First-principles data

Crystal	System	Theory	Remark	Band position with Morse anharmonic correction [cm-1]
α-cristobalite SiO2(101) with a single-silanol density of 4.9 nm⁻²	band of the O-H stretch of weakly hydrogen-bonded OH bonded to Si (the higher in wavenumber of 2 such; 2 modes per cell) at the reacting site before the step O-SiMe3* + Al2Me6 → O-Al2Me5* + SiMe4 (earlier: SiMe3(NMe2) binds at O-H and loses NMe2 as HNMe2), cell area 1.6 nm²	r2SCAN+rVV10	such values missed their lab check in r2SCAN+rVV10; rough for a hydrogen-bonded group	3557